r2SCAN+rVV10 gives the reaction Si-O + CH3OH → Si-OCH3 + H-O of one molecule with one Si-O bond in methylated silica glass (SiCOH) with three Si atoms for every two methyl groups (simulation cell Si<sub>27</sub>C<sub>18</sub>O<sub>45</sub>H<sub>54</sub>) (at one typical 1.62 Å bond of the attacked SiO4 unit, leaving O shared by 2 Si with a bond angle of 139°, transition-state values) (remark: the glass is a bond-switching model) a net Bader charge of the silicon atom under attack of 3.26 e, a partial charge (Bader) on the leaving O of -1.54 e, a Bader charge on the O atom of the molecule of -1.32 e and a QTAIM charge of the transferred H atom of 0.64 e.